Q: What does LDA+U give for Mg2GdCu [I4/mmm] (on the lattice of Mg2GdAg)?
A: The calculated band gap is 0.00 eV.

Q: What does DFT-PBEsol give for Cs1 Er1 Se2 [R-3m, no. 166]?
A: The density is 6.074 g/cm³, the mean distance to the nearest neighbour is 3.028 Å, the lattice constant a is 4.211 Å, the lattice constant c is 24.46 Å and the mean distance from the Se site to its 3 nearest neighbours is 2.856 Å.